Calculations on a neutral V_Al center in ordered Al0.75In0.25N [Pm-3m] (vs. pure elements, 32 atoms/cell) with revPBE+D3(BJ) (remark: doubtful: it includes the strain energy of another functional's geometry) yield an energy of formation of 5.45 eV.
With r2SCAN meta-GGA, we obtain for a neutral V_Ge center in B20-type rhodium monogermanide (Rh-rich limit, 32-atom supercell) an energy of formation of 0.82 eV.
Calculations on a neutral Cu_i center in LaYTa2O8 [C2] (vs. pure elements, 24 atoms/cell) with RPBE (remark: doubtful: it includes the strain energy of another functional's geometry) yield an energy of formation of 4.79 eV.
Calculations on a neutral Ba vacancy in 2H-BaCoO3 [P63/mmc] (30-atom cell, from the pure elements) with GGA-PBEsol yield an energy of formation of 7.66 eV.
With r2SCAN meta-GGA, we obtain for a neutral Zr_Hf center (site 2 of 2) in ordered Hf0.75Zr0.25O2 [Amm2] (vs. pure elements, 24 atoms/cell) (remark: doubtful: it includes the strain energy of another functional's geometry) an energy of formation of 0.28 eV.
Calculations on a neutral V_Ge center (site 1 of 2) in GeSi2N4 [Pm] (vs. pure elements, 28 atoms/cell) with GGA-PBEsol yield an energy of formation of 9.10 eV.
With DFT-LDA, we obtain for a neutral S_Te center (site 2 of 2) in Ga4Te2SeS [P3m1] (vs. pure elements, 32 atoms/cell) (remark: doubtful: it includes the strain energy of another functional's geometry) an energy of formation of -0.80 eV.
Calculations on a neutral V_O center (next to 1 Cu and 3 Ga) in Cu2InGaO4 [P-3m1] (vs. pure elements, 32 atoms/cell) with MACE-MPA-0 (machine-learned potential) yield an energy of formation of 4.43 eV.
With DFT-LDA, we obtain for a neutral In_Ga center (site 2 of 2) in InGa5As6 [P31m] (vs. pure elements, 36 atoms/cell) (remark: doubtful: it includes the strain energy of another functional's geometry) an energy of formation of 0.31 eV.
With GGA-PBEsol, we obtain for a neutral O vacancy (site 2 of 3) in MgTiO3 [P-1] (30-atom cell, from the pure elements) (remark: doubtful: it relaxed to a cell whose proportions differ from the given one's by over 8%) an energy of formation of 6.43 eV.
Calculations on a neutral V_As center in aluminium arsenide (AlAs) [Cmc21] (-1% biaxial (10-10) strain, 32-atom supercell, Al-rich conditions) with GGA-PBEsol yield an energy of formation of 2.93 eV.
Calculations on a neutral Ge vacancy in GeSi5 [C2/m] (36-atom cell, Ge-rich) with PET-OMat-S (machine-learned potential) yield an energy of formation of 3.44 eV.
With DFT-LDA, we obtain for a neutral Ga_In center (site 3 of 4) in In4Ga2P3As3 [Cm] (vs. pure elements, 36 atoms/cell) (remark: doubtful: it includes the strain energy of another functional's geometry) an energy of formation of -0.16 eV.
With GGA-PBE, we obtain for a neutral Si_Pd center (site 2 of 3) in PtPd5Si3 [Amm2] (vs. pure elements, 36 atoms/cell) an energy of formation of 2.52 eV.
With PET-OMat-S (machine-learned potential), we obtain for a neutral Te vacancy in rock-salt SrTe [Fm-3m] (32-atom cell, Te-rich) an energy of formation of 4.05 eV.
Calculations on a neutral V_Li center in LiFeP [P4/nmm] (vs. pure elements, 24 atoms/cell) with PET-OMat-S (machine-learned potential) yield an energy of formation of 1.45 eV.